Calculated properties

Within r2SCAN+rVV10, HfO2:Si (polar orthorhombic, Pca2_1) with Si on 6.25% of cation sites and 1.56% of O sites vacant, the vacancies uncompensated (at zero stress, one Hf30Si2O63 SQS realization, spatially uniform switching, roles of polar and spacer layers exchanged) (remark: this method missed its lab check; another path to the same state is lower; real films switch at far lower fields) is found to have an Ec,int from the path's maximum slope, forward direction of 13.0 MV/cm and an intrinsic coercive field for backward switching, from the steepest slope of the energy path of 8.8 MV/cm.
HfO2 (polar orthorhombic, No. 29) doped with La and Ta on 6.25% and 6.25% of the cation sites respectively (zero stress, one Hf28La2Ta2O64 SQS supercell, coherent switching, oxygen moving across the cation planes, Pbcm pathway) was studied in DFT (LDA) (remark: the same calculation in r2SCAN+rVV10 missed its lab check; real films switch at far lower fields), where its Ec,int from the path's maximum slope, forward direction equals 18.8 MV/cm and its intrinsic coercive field for backward switching, from the steepest slope of the energy path equals 18.1 MV/cm.